DFT results

trigonal Rb$_{3}$Sb$_{2}$I$_{6}$Br$_{3}$ (space group P$\bar{3}$m1); r2SCAN+rVV10; E$_{form}$: -1.1 eV atom⁻¹